{"formula": "ThOHI", "sg": "R-3m", "xc": "r²SCAN+D3(BJ)", "directionally averaged hole effective mass (harmonic mean) [m0]": 1.154}
{"formula": "CsAlSe2", "sg": "Ama2", "xc": "PET-OMAD-S (machine-learned potential)", "mean atomic volume [Å^3/atom]": 36.9}